DFT results

Formula & Case & Theory & Remark & Result \\
\hline
compacted SiO$_{2}$ glass & one He atom & transition-state theory on r²SCAN+rVV10 & not checked against measurements; the glass is a bond-switching model; uncertain by an order of magnitude or more; a real film may be far more permeable & base-10 logarithm of the dilute-gas permeability P in mol/(m s Pa) at 25 °C, median across 5 cells -22.0; base-10 logarithm of the dilute-gas permeability P in mol/(m s Pa) at 200 °C, median across 5 cells -18.8; base-10 logarithm of the dilute-gas permeability P in mol/(m s Pa) at 400 °C, median across 5 cells -17.1; base-10 logarithm of the dilute-gas permeability P in mol/(m s Pa) at 900 °C, median across 5 cells -15.4 \\
OSG network (SiCOH) of composition Si$_{22}$C$_{22}$O$_{33}$H$_{66}$ with as many CH3 groups as silicon atoms & one NH3 molecule, diffusion bottleneck in a single cell, its center 2.1 Å from the closest atom of the guest-free glass, closest contact d(H···H) = 2.14 Å & transition-state theory on r²SCAN+rVV10 & not checked against measurements; the glass is a bond-switching model; the gas only turns or shifts at the saddle; one of the path's saddles is unconfirmed, so the barrier may be too low; a lower path may be missing; uncertain by an order of magnitude or more; a real film may be far more permeable & log₁₀[P/(mol m⁻¹ s⁻¹ Pa⁻¹)] (that cell, dilute gas, 25 °C) -15.5; log₁₀[P/(mol m⁻¹ s⁻¹ Pa⁻¹)] (that cell, dilute gas, 200 °C) -15.3; log₁₀[P/(mol m⁻¹ s⁻¹ Pa⁻¹)] (that cell, dilute gas, 400 °C) -15.1 \\
InGaZnO$_{4}$ in non-crystalline form & one He atom & transition-state theory on r²SCAN on r²SCAN+rVV10 geometries & not checked against measurements; a learned potential made the glass; uncertain by an order of magnitude or more; a real film may be far more permeable; in some cells the energy may include a settling of the glass & base-10 logarithm of the dilute-gas permeability P in mol/(m s Pa) at 25 °C, median across 5 cells -41.9; base-10 logarithm of the dilute-gas permeability P in mol/(m s Pa) at 200 °C, median across 5 cells -31.4; base-10 logarithm of the dilute-gas permeability P in mol/(m s Pa) at 400 °C, median across 5 cells -26.1 \\
hydrogenated a-C containing 36 atom % H (C$_{96}$H$_{54}$ supercell) & one HCl molecule, bottleneck of one simulation cell, 17-membered C ring, centred 1.51 Å from the closest atom of the pristine glass, closest contact H···C 1.92 Å & transition-state theory on r²SCAN+rVV10 & not checked against measurements; the glass is a bond-switching model; for the intact gas, which may also react with the glass; uncertain by an order of magnitude or more; a real film may be far more permeable & log₁₀[P/(mol m⁻¹ s⁻¹ Pa⁻¹)] (that cell, dilute gas, 200 °C) -42.5; log₁₀[P/(mol m⁻¹ s⁻¹ Pa⁻¹)] (that cell, dilute gas, 400 °C) -34.5 \\
organosilicate glass (SiCOH) with CH3/Si = 2/3 (Si$_{27}$C$_{18}$O$_{45}$H$_{54}$ model) & one He atom, bottleneck of one cell, d(center–nearest atom) = 1.77 Å in the unperturbed host, guest–host d$_{min}$ = 2.18 Å for He···H & transition-state theory on r²SCAN+rVV10 & not checked against measurements; the glass is a bond-switching model; uncertain by an order of magnitude or more; a real film may be far more permeable & log₁₀[P/(mol m⁻¹ s⁻¹ Pa⁻¹)] (that cell, dilute gas, 25 °C) -14.3; log₁₀[P/(mol m⁻¹ s⁻¹ Pa⁻¹)] (that cell, dilute gas, 200 °C) -13.7; log₁₀[P/(mol m⁻¹ s⁻¹ Pa⁻¹)] (that cell, dilute gas, 400 °C) -13.3 \\
methyl-terminated OSG (SiCOH) with Me/Si ≈ 0.33 (Si$_{30}$C$_{10}$O$_{55}$H$_{30}$ cell) & one Cl2 molecule, at the bottleneck of one cell, in a ring of 13 Si and 13 O atoms, centered 1.66 Å from the nearest atom of the unperturbed glass, shortest contact Cl–H 2.61 Å & transition-state theory on r²SCAN+rVV10 & not checked against measurements; the glass is a bond-switching model; may hold only below about 10^4 Pa; a lower path may be missing; uncertain by an order of magnitude or more; a real film may be far more permeable & log₁₀[P/(mol m⁻¹ s⁻¹ Pa⁻¹)] (that cell, dilute gas, 25 °C) -27.4 \\
HfO$_{2}$ in non-crystalline form & one He atom & transition-state theory on rev-vdW-DF2 on r²SCAN+rVV10 geometries & not checked against measurements; a learned potential made the glass; uncertain by an order of magnitude or more; a real film may be far more permeable; in some cells the top is approximate, as no saddle converged & base-10 logarithm of the dilute-gas permeability P in mol/(m s Pa) at 25 °C, median across 5 cells -50.4; base-10 logarithm of the dilute-gas permeability P in mol/(m s Pa) at 200 °C, median across 5 cells -36.7; base-10 logarithm of the dilute-gas permeability P in mol/(m s Pa) at 400 °C, median across 5 cells -29.8 \\
amorphous Si4O5N2 & one CO2 molecule & transition-state theory on PBE0-D3(BJ) on r²SCAN+rVV10 geometries & not checked against measurements; a learned potential made the glass; for the intact gas, which may also react with the glass; uncertain by an order of magnitude or more; a real film may be far more permeable & base-10 logarithm of the dilute-gas permeability P in mol/(m s Pa) at 25 °C, median across 5 cells -43.4; base-10 logarithm of the dilute-gas permeability P in mol/(m s Pa) at 200 °C, median across 5 cells -33.2; base-10 logarithm of the dilute-gas permeability P in mol/(m s Pa) at 400 °C, median across 5 cells -28.0; base-10 logarithm of the dilute-gas permeability P in mol/(m s Pa) at 900 °C, median across 5 cells -22.5 \\
hydrogenated amorphous silicon carbonitride (SiCN:H) with 21% H (modelled as Si46N32C26H28) & one CO molecule, at one cell's bottleneck, in a ring of 11 Si, 7 C and 4 N atoms, centred 1.87 Å from the nearest atom of the undisturbed glass, closest contact O to H 2.07 Å & transition-state theory on r²SCAN+rVV10 & not checked against measurements; the glass is a bond-switching model; for the intact gas, which may also react with the glass; uncertain by an order of magnitude or more; a real film may be far more permeable & log₁₀[P/(mol m⁻¹ s⁻¹ Pa⁻¹)] (that cell, dilute gas, 25 °C) -24.2; log₁₀[P/(mol m⁻¹ s⁻¹ Pa⁻¹)] (that cell, dilute gas, 200 °C) -20.8; log₁₀[P/(mol m⁻¹ s⁻¹ Pa⁻¹)] (that cell, dilute gas, 400 °C) -19.1 \\
a-SiC:H (42 at.% H, Si$_{40}$C$_{44}$H$_{60}$) & one Xe atom, bottleneck of one cell, d(center–nearest atom) = 1.45 Å in the unperturbed host, guest–host d$_{min}$ = 2.53 Å for Xe···H & transition-state theory on r²SCAN+rVV10 & not checked against measurements; the glass is a bond-switching model; uncertain by an order of magnitude or more; a real film may be far more permeable & log₁₀[P/(mol m⁻¹ s⁻¹ Pa⁻¹)] (that cell, dilute gas, 25 °C) -51.2; log₁₀[P/(mol m⁻¹ s⁻¹ Pa⁻¹)] (that cell, dilute gas, 200 °C) -37.6; log₁₀[P/(mol m⁻¹ s⁻¹ Pa⁻¹)] (that cell, dilute gas, 400 °C) -30.7 \\
a-SiBCN containing 8 at.% H (Si$_{28}$B$_{24}$N$_{54}$C$_{8}$H$_{10}$ cell) & one CH4 molecule, at the bottleneck of one cell, ring of 8 Si, 3 B and 11 N atoms, centered 1.61 Å from the nearest atom of the unperturbed glass, shortest contact H–H 1.89 Å & transition-state theory on r²SCAN+rVV10 & not checked against measurements; the glass is a bond-switching model; for the intact gas, which may also react with the glass; uncertain by an order of magnitude or more; a real film may be far more permeable & log₁₀[P/(mol m⁻¹ s⁻¹ Pa⁻¹)] (that cell, dilute gas, 200 °C) -37.8; log₁₀[P/(mol m⁻¹ s⁻¹ Pa⁻¹)] (that cell, dilute gas, 400 °C) -31.1 \\
Si$_{32}$C$_{16}$O$_{48}$H$_{32}$ model of organosilicate glass (SiCOH) in which one bridge in four is CH$_{2}$ & one NH3 molecule, at the bottleneck of one simulation cell, within a ring of 9 Si, 3 C and 6 O, centered 2.07 Å from the nearest atom of the unperturbed glass, shortest contact H···O 1.94 Å & transition-state theory on r²SCAN+rVV10 & not checked against measurements; the glass is a bond-switching model; uncertain by an order of magnitude or more; a real film may be far more permeable & log₁₀[P/(mol m⁻¹ s⁻¹ Pa⁻¹)] (that cell, dilute gas, 200 °C) -18.7; log₁₀[P/(mol m⁻¹ s⁻¹ Pa⁻¹)] (that cell, dilute gas, 400 °C) -17.4 \\
amorphous HfAl2O5 & one H2O molecule & transition-state theory on PBE0-D3(BJ) on r²SCAN+rVV10 geometries & not checked against measurements; a learned potential made the glass; for the intact gas, which may also react with the glass; may be too low, as a cell with no path isn't counted; uncertain by an order of magnitude or more; a real film may be far more permeable; in some cells the gas reacts beyond the saddle & base-10 logarithm of the dilute-gas permeability P in mol/(m s Pa) at 200 °C, median across 2 cells -35.1; base-10 logarithm of the dilute-gas permeability P in mol/(m s Pa) at 400 °C, median across 2 cells -29.6 \\
Si$_{36}$N$_{22}$C$_{28}$H$_{54}$ model of a-SiCN:H at 39 at% H & one Xe atom, one cell's bottleneck, ring composition 12 Si, 5 C, 7 N, center 1.47 Å from the nearest unperturbed host atom, shortest guest–host distance 2.54 Å (Xe–H) & transition-state theory on r²SCAN+rVV10 & not checked against measurements; the glass is a bond-switching model; uncertain by an order of magnitude or more; a real film may be far more permeable & log₁₀[P/(mol m⁻¹ s⁻¹ Pa⁻¹)] (that cell, dilute gas, 25 °C) -67.4; log₁₀[P/(mol m⁻¹ s⁻¹ Pa⁻¹)] (that cell, dilute gas, 200 °C) -47.8; log₁₀[P/(mol m⁻¹ s⁻¹ Pa⁻¹)] (that cell, dilute gas, 400 °C) -37.9 \\
Nb$_{2}$O$_{5}$ in non-crystalline form & one Ar atom, at one supercell's bottleneck, ringed by 5 Nb and 5 O atoms and centred 1.91 Å from the nearest atom of the empty host, with a closest Ar–O contact of 2.48 Å & transition-state theory on r²SCAN+rVV10 & not checked against measurements; a learned potential made the glass; bonds of the glass change; uncertain by an order of magnitude or more; a real film may be far more permeable & log₁₀[P/(mol m⁻¹ s⁻¹ Pa⁻¹)] (that cell, dilute gas, 25 °C) -62.5; log₁₀[P/(mol m⁻¹ s⁻¹ Pa⁻¹)] (that cell, dilute gas, 200 °C) -44.7; log₁₀[P/(mol m⁻¹ s⁻¹ Pa⁻¹)] (that cell, dilute gas, 400 °C) -35.7 \\
a-SiOCN containing 11 at.% H (Si$_{40}$O$_{40}$N$_{18}$C$_{10}$H$_{14}$ cell) & one Xe atom, bottleneck in one cell, ring of 11 Si + 2 C + 2 N + 7 O, center 2.32 Å from the closest atom of the pristine glass, closest contact d(Xe–H) = 2.56 Å & transition-state theory on r²SCAN+rVV10 & not checked against measurements; the glass is a bond-switching model; uncertain by an order of magnitude or more; a real film may be far more permeable & log₁₀[P/(mol m⁻¹ s⁻¹ Pa⁻¹)] (that cell, dilute gas, 200 °C) -26.0; log₁₀[P/(mol m⁻¹ s⁻¹ Pa⁻¹)] (that cell, dilute gas, 400 °C) -22.6 \\
amorphous GeS2 & one H2 molecule & transition-state theory on r²SCAN on r²SCAN+rVV10 geometries & not checked against measurements; a learned potential made the glass; uncertain by an order of magnitude or more; a real film may be far more permeable; in some cells the top is approximate, as no saddle converged, or one of the path's saddles is unconfirmed, so the barrier may be too low & base-10 logarithm of the dilute-gas permeability P in mol/(m s Pa) at 25 °C, median across 5 cells -18.4; base-10 logarithm of the dilute-gas permeability P in mol/(m s Pa) at 200 °C, median across 5 cells -16.2; base-10 logarithm of the dilute-gas permeability P in mol/(m s Pa) at 400 °C, median across 5 cells -15.0 \\
amorphous silicon oxycarbide with 9% C and no H (modelled as Si42C10O64) & one N2 molecule, at one cell's bottleneck, in a ring of 9 Si and 9 O atoms, centred 2.44 Å from the nearest atom of the undisturbed glass, closest contact N to O 2.56 Å & transition-state theory on r²SCAN+rVV10 & not checked against measurements; the glass is a bond-switching model; for the intact gas, which may also react with the glass; uncertain by an order of magnitude or more; a real film may be far more permeable & log₁₀[P/(mol m⁻¹ s⁻¹ Pa⁻¹)] (that cell, dilute gas, 25 °C) -21.1; log₁₀[P/(mol m⁻¹ s⁻¹ Pa⁻¹)] (that cell, dilute gas, 200 °C) -18.8; log₁₀[P/(mol m⁻¹ s⁻¹ Pa⁻¹)] (that cell, dilute gas, 400 °C) -17.6; log₁₀[P/(mol m⁻¹ s⁻¹ Pa⁻¹)] (that cell, dilute gas, 900 °C) -16.3 \\
Si$_{32}$P$_{4}$O$_{74}$ supercell representing PSG with Si/P = 8 & one HF molecule & transition-state theory on r²SCAN on r²SCAN+rVV10 geometries & not checked against measurements; the glass is a bond-switching model; uncertain by an order of magnitude or more; a real film may be far more permeable; in some cells a lower path may be missing & base-10 logarithm of the dilute-gas permeability P in mol/(m s Pa) at 200 °C, median across 5 cells -15.8; base-10 logarithm of the dilute-gas permeability P in mol/(m s Pa) at 400 °C, median across 5 cells -15.5; base-10 logarithm of the dilute-gas permeability P in mol/(m s Pa) at 900 °C, median across 5 cells -15.0 \\
amorphous SiO$_{2}$ (OH/Si = 1/6, modeled as Si$_{36}$O$_{75}$H$_{6}$) & one CH4 molecule & transition-state theory on r²SCAN+rVV10 & not checked against measurements; the glass is a bond-switching model; uncertain by an order of magnitude or more; a real film may be far more permeable; in some cells counted from a lower form of the glass, or a lower path may be missing & base-10 logarithm of the dilute-gas permeability P in mol/(m s Pa) at 25 °C, median across 5 cells -30.6; base-10 logarithm of the dilute-gas permeability P in mol/(m s Pa) at 200 °C, median across 5 cells -24.7; base-10 logarithm of the dilute-gas permeability P in mol/(m s Pa) at 400 °C, median across 5 cells -21.6 \\
fluorosilicate glass (SiOF) with 7% F (modelled as Si36F8O68) & one Kr atom, at one cell's bottleneck, centred 2.34 Å from the nearest atom of the undisturbed glass, closest contact Kr to F 2.87 Å & transition-state theory on r²SCAN+rVV10 & not checked against measurements; the glass is a bond-switching model; may hold only below about 10^5 Pa; uncertain by an order of magnitude or more; a real film may be far more permeable & log₁₀[P/(mol m⁻¹ s⁻¹ Pa⁻¹)] (that cell, dilute gas, 25 °C) -22.5 \\
BPSG oxide with atomic ratios B/Si = 3/14 and P/Si = 2/14 (simulation cell Si$_{28}$B$_{6}$P$_{4}$O$_{75}$) & one He atom, at one cell's bottleneck, in a ring of 5 Si, 1 B, 1 P and 7 O atoms, centred 2.23 Å from the nearest atom of the undisturbed glass, closest contact He to B 2.41 Å & transition-state theory on r²SCAN+rVV10 & not checked against measurements; the glass is a bond-switching model; uncertain by an order of magnitude or more; a real film may be far more permeable & log₁₀[P/(mol m⁻¹ s⁻¹ Pa⁻¹)] (that cell, dilute gas, 25 °C) -15.8; log₁₀[P/(mol m⁻¹ s⁻¹ Pa⁻¹)] (that cell, dilute gas, 200 °C) -14.7; log₁₀[P/(mol m⁻¹ s⁻¹ Pa⁻¹)] (that cell, dilute gas, 400 °C) -14.2; log₁₀[P/(mol m⁻¹ s⁻¹ Pa⁻¹)] (that cell, dilute gas, 900 °C) -13.6 \\
Si$_{3}$N$_{4}$ in non-crystalline form & one He atom, at one supercell's bottleneck, ringed by 5 Si and 5 N atoms and centred 1.91 Å from the nearest atom of the empty host, with a closest He–N contact of 2.10 Å & transition-state theory on r²SCAN+rVV10 & not checked against measurements; a learned potential made the glass; uncertain by an order of magnitude or more; a real film may be far more permeable & log₁₀[P/(mol m⁻¹ s⁻¹ Pa⁻¹)] (that cell, dilute gas, 25 °C) -39.8; log₁₀[P/(mol m⁻¹ s⁻¹ Pa⁻¹)] (that cell, dilute gas, 200 °C) -30.1; log₁₀[P/(mol m⁻¹ s⁻¹ Pa⁻¹)] (that cell, dilute gas, 400 °C) -25.2; log₁₀[P/(mol m⁻¹ s⁻¹ Pa⁻¹)] (that cell, dilute gas, 900 °C) -20.2 \\
amorphous AlN & one He atom, at one cell's bottleneck, in a ring of 5 Al and 5 N atoms, centred 1.12 Å from the nearest atom of the undisturbed glass, closest contact He to N 2.02 Å & transition-state theory on r²SCAN+rVV10 & not checked against measurements; a learned potential made the glass; bonds of the glass change; uncertain by an order of magnitude or more; a real film may be far more permeable & log₁₀[P/(mol m⁻¹ s⁻¹ Pa⁻¹)] (that cell, dilute gas, 25 °C) -58.7; log₁₀[P/(mol m⁻¹ s⁻¹ Pa⁻¹)] (that cell, dilute gas, 200 °C) -41.9; log₁₀[P/(mol m⁻¹ s⁻¹ Pa⁻¹)] (that cell, dilute gas, 400 °C) -33.4 \\
Al$_{2}$O$_{3}$ in non-crystalline form & one H2 molecule, at one supercell's bottleneck, ringed by 5 Al and 5 O atoms and centred 1.77 Å from the nearest atom of the empty host, with a closest H–O contact of 1.76 Å & transition-state theory on r²SCAN+rVV10 & not checked against measurements; a learned potential made the glass; uncertain by an order of magnitude or more; a real film may be far more permeable & log₁₀[P/(mol m⁻¹ s⁻¹ Pa⁻¹)] (that cell, dilute gas, 25 °C) -41.6; log₁₀[P/(mol m⁻¹ s⁻¹ Pa⁻¹)] (that cell, dilute gas, 200 °C) -31.3; log₁₀[P/(mol m⁻¹ s⁻¹ Pa⁻¹)] (that cell, dilute gas, 400 °C) -26.1 \\
amorphous Si:H at 10 at.% H concentration (cell composition H$_{12}$Si$_{108}$) & one H2O molecule, bottleneck of one simulation cell, 8-membered Si ring, centred 1.77 Å from the closest atom of the pristine glass, closest contact O···Si 1.91 Å & transition-state theory on r²SCAN+rVV10 & not checked against measurements; a learned potential made the glass; bonds of the glass change; for the intact gas, which may also react with the glass; a lower path may be missing; uncertain by an order of magnitude or more; a real film may be far more permeable & log₁₀[P/(mol m⁻¹ s⁻¹ Pa⁻¹)] (that cell, dilute gas, 200 °C) -43.7; log₁₀[P/(mol m⁻¹ s⁻¹ Pa⁻¹)] (that cell, dilute gas, 400 °C) -35.4 \\
sp²-bonded amorphous phase of BN & one NH3 molecule, at one cell's bottleneck, in a ring of 7 B and 7 N atoms, centred 1.29 Å from the nearest atom of the undisturbed glass, closest contact N to B 1.45 Å & transition-state theory on r²SCAN+rVV10 & not checked against measurements; the glass is a bond-switching model; bonds of the glass change; may hold only below about 10^-11 Pa; for the intact gas, which may also react with the glass; a lower path may be missing; uncertain by an order of magnitude or more; a real film may be far more permeable & log₁₀[P/(mol m⁻¹ s⁻¹ Pa⁻¹)] (that cell, dilute gas, 25 °C) -68.9 \\